{"formula": "isolated neutral Tc–Ru diatomic system", "case": "lowest-lying state found, central collision (b = 0), energy in the centre-of-mass frame", "xc": "scalar-relativistic PBE0", "remark": "not checked against measurements", "classical turning point at 1 eV [Å]": 1.655, "classical turning point at 3 eV [Å]": 1.600, "classical turning point at 10 eV [Å]": 1.483, "classical turning point at 30 eV [Å]": 1.325, "classical turning point at 100 eV [Å]": 1.112, "classical turning point at 300 eV [Å]": 0.905}
{"formula": "amorphous SiO2 film surface with an areal OH density of 4.1/nm²", "case": "reaction Ru(dmbd)(CO)3 → Ru(dmbd)(CO)2* + CO (Ru(dmbd)(CO)3 = tricarbonyl(2,3-dimethylbutadiene)ruthenium) at a full inhibitor layer of acetic acid (bound by AcOH + OH* → C2H3O2* + H2O; 3.4 per nm²), less one molecule per cell,, 1.45 nm² supercell", "xc": "r²SCAN+rVV10", "remark": "not checked against measurements; one patch of a glass that a learned potential made; the slab has a lower form", "E_TS relative to the separated reactants [eV]": 1.05, "activation energy from the adsorbed state [eV]": 1.78, "energy of the adsorbed products relative to the separated reactants [eV]": 1.00, "energy of the separated products relative to the separated reactants [eV]": 1.19}